Calculated properties

With r²SCAN, we obtain for Ta-segregated Rh(111)/wz-AlN(000-1) coincidence interface, N-terminated (solute replacing the most open Rh atom, one per 0.75 nm², 4:3 surface-cell coincidence, 30° rotation, strain on AlN -0.1% and -0.1%) (remark: not checked against measurements; an idealized interface, with no sites tried inside the AlN) an E_seg relative to a substitutional site in bulk Rh (negative if bound) of -0.69 eV. Calculations on In at the Σ5 (310)[001] symmetric tilt grain boundary in fcc Rh (substituting on the most compressed Rh site, one solute atom per 0.91 nm²) with r²SCAN (remark: this method missed its lab check) yield an E_seg relative to a substitutional site in bulk Rh (negative if bound) of -0.08 eV.